Q: What does r²SCAN+rVV10 give for the etch step (*O)3Si(OH) + H2O(g) + H2O(g) → (*O)2Si(OH)2 + *OH + H2O(g) (H2O breaking the Si-O back bond, with a second H2O as the proton's relay) on a-SiO₂ with a free-OH surface coverage of 1.4 groups/nm² (at the Si atom initially coordinated to four O atoms at 1.62, 1.63, 1.65 and 1.66 Å, breaking the 1.66 Å bond, 1.45 nm² supercell) (remark: this method missed its lab check on barriers; one patch of a glass that a learned potential made; one site of one small amorphous model; the barrier may be largely the molecule's release from another site; the surface is metastable, as it has a lower form)?
A: The activation energy Ea with respect to the adsorbed reactant state is 0.41 eV, the ETS (relative to separated reactants) is -1.03 eV, the transition-state energy relative to the adsorbed products is 1.26 eV and the overall energy barrier (largest increase from any state to a subsequent one, including desorption) is 0.51 eV.

Task: estimate the ωB97M-V//r²SCAN+rVV10 with a CCSD(T) cluster correction result for the reaction Ge-H* + BCl3 → Ge-Cl* + BHCl2 (ligand's swap with surface hydrogen) on Ge(100)-(2×1) with H-Ge-Ge-H surface dimers (1.28 nm² supercell) (remark: not checked against measurements).
Answer: energy barrier measured from the adsorbed state 0.54 eV, TS energy vs. separated reactants 0.30 eV, barrier for the back reaction of the adsorbed products 0.69 eV and overall energy barrier including desorption (largest rise from any state to a later one) 0.54 eV